Computed values

| Compound | Symmetry | Case | Theory | Remark | Result | measured |
|---|---|---|---|---|---|---|
| cubic Laves phase YAl2 | - | - | PBE+U | - | near-Fermi-level density of states (DOS, window half-width ≈ 0.2 eV) 0.591 states/eV per atom | - |
| In2GaP3 | Imm2, no. 44 | +1.5% uniaxial strain along [100] | GW (G0W0@PBEsol) | - | calculated band gap 1.62 eV | - |
| Pb3STe2 | P-3m1, no. 164 | - | WC | - | Hill shear modulus 28.52 GPa; isotropic Young's modulus in the Voigt–Reuss–Hill (VRH) scheme 71.99 GPa; C11 87.51 GPa; C12 25.62 GPa; C13 39.61 GPa | - |
| Cr3SiO8 | Pmmm | - | PET-OMat-S (machine-learned potential) | - | incompressibility 215 GPa | - |
| CdZn3S4 | P-43m, no. 215 | - | Stillinger-Weber (force field) | - | Hill shear modulus 35.66 GPa; isotropic Young's modulus in the Voigt–Reuss–Hill (VRH) scheme 93.91 GPa; C11 123.1 GPa; C12 66.62 GPa; C44 41.70 GPa | - |
| Zn5S3Se2 | R3m | +2.4% uniaxial strain along [1-100] | LDA | - | calculated band gap 1.35 eV | - |
| β-Sn3N4 | - | - | GGA-PBE | doubtful | C44 33.29 GPa; ν_VRH 0.353; hardness (Vickers, empirical estimate) 5.231 GPa; longitudinal wave velocity of the polycrystalline aggregate 5.178 km/s; polycrystalline transverse sound velocity 2.466 km/s; Debye temperature (elastic) 320.1 K | Sn3N4 (γ, spinel, Fd-3m): Vickers hardness = 11 GPa |
| Cd2SeTe | P3m1, no. 156 | - | PBE+D2 | - | calculated minimum direct band gap 0.195 eV | - |
| Ta2Nb2AsP3 | Pmm2, no. 25 | -1.2% uniaxial strain along [100] | r²SCAN | - | unit cell dimension a 3.310 Å; length of lattice vector b 3.381 Å; c-axis length 11.56 Å; mass per unit volume 9.189 g/cm3; ⟨dNN⟩ 2.538 Å; distance from tantalum to the closest atom in its first coordination shell 2.526 Å | - |
| PbSiCSn | P3m1, no. 156 | on the lattice of GeSiCSn | MS2 | - | near-Fermi-level density of states (DOS, window half-width ≈ 0.2 eV) 0.306 states/eV per atom; average Fermi velocity 4.191 10⁵ m/s | - |
| HfSnSe4 | P-4m2, no. 115 | at 1 GPa | GGA-PBEsol | - | mean atomic volume 23.9 Å³/atom | - |
| SrLaAlO4 | I4mm | - | SevenNet-l3i5 (machine-learned potential) | - | lowest optical-branch frequency at the BZ center (negative for an imaginary mode) 107.9 cm-1 | - |
| rock-salt VC | Fm-3m | - | vdW-DF-cx | - | near-Fermi-level density of states (DOS, window half-width ≈ 0.2 eV) 0.563 states/eV per atom; average Fermi velocity 4.671 10⁵ m/s; Hill shear modulus 224.2 GPa; isotropic Young's modulus in the Voigt–Reuss–Hill (VRH) scheme 546.4 GPa; C11 695.8 GPa; C12 137.2 GPa | shear modulus = 157 GPa (298 K), Young's modulus = 422 GPa |
| SnMgO2 | P4/nmm | - | PBE+D3 | - | mean atomic volume 15.3 Å³/atom | - |
| Al2B4N5P | P3m1, no. 156 | - | optB88-vdW | doubtful: it includes the strain energy of another functional's geometry | E_form -0.87 eV per atom | - |
| InNiF3 | Pm-3m, no. 221 | - | PBE+U | - | largest local magnetic moment (spin contribution) 1.830 Bohr magnetons | - |
| Mg2CdO3 | C2/m, no. 12 | +1.5% biaxial strain in the (100) plane, other dimensions held | LDA | - | me* 0.26 m_e | - |
| Ta2CuAl | Pmmm | - | PET-OMat-S (machine-learned potential) | - | E_form -0.07 eV per atom | - |
| W3Re | Immm, no. 71 | +3% uniaxial strain along [001] | MACE-MPA-0 (machine-learned potential) | - | lowest optical-branch frequency at the BZ center (negative for an imaginary mode) 92.60 cm-1 | - |
| Ni3AuSn2 | P-3m1, no. 164 | - | revPBE | doubtful: it includes the strain energy of another functional's geometry | E_form -0.10 eV per atom | - |
| RuMg | P4/mmm | - | PET-OMAD-S (machine-learned potential) | - | lowest optical-branch frequency at the BZ center (negative for an imaginary mode) 209.5 cm-1 | - |
| MgCoO3 | Pm-3m, no. 221 | - | PET-OMat-S (machine-learned potential) | - | lowest optical-branch frequency at the BZ center (negative for an imaginary mode) -228.9 cm-1 | - |
| TaVC2 | P4/mmm, no. 123 | - | LDA | - | near-Fermi-level density of states (DOS, window half-width ≈ 0.2 eV) 0.511 states/eV per atom; average Fermi velocity 5.112 10⁵ m/s | - |
| YTlTe2 | I4/mcm | on the lattice of ScTlTe2 | GGA-PBEsol | - | C11 35.27 GPa; C12 8.16 GPa; C13 18.79 GPa; C33 84.57 GPa; C44 -35.38 GPa | - |